Calculated properties

Compound, Space group, Functional, Remark, Magnetic moment per atom [μ_B/atom]
ordered Mg0.75Zn2.25As2, "I212121, no. 24", r2SCAN+rVV10, -, 0.0
CoKO2, "P4/nmm, no. 129", r2SCAN+U+rVV10, the magnetic order is undecided, 0.0
cristobalite-like BO4P, -, r2SCAN+rVV10, -, 0.0
HgSc2Se4, "Fd-3m, no. 227", r²SCAN, -, 0.0
SrMgZnN2, P3, r²SCAN, -, 0.0
Cs4Se7Si4Te3, "Cc, no. 9", r2SCAN+rVV10, -, 0.0
BReRu, "Cmmm, no. 65", r²SCAN, -, 0.0
HfNNb4, "I4/mmm, no. 139", r²SCAN, -, 0.0
ordered Sc0.25Al0.75N, "Pmn21, no. 31", PBEsol, -, 0.0
SbAs2Se2, R-3m, vdW-DF-cx, -, 0.0
AlOs6Sc4Si, "P-3m1, no. 164", r²SCAN, the magnetic order is undecided, 0.2
O6PbTa2, "Pm, no. 6", r²SCAN, -, 0.0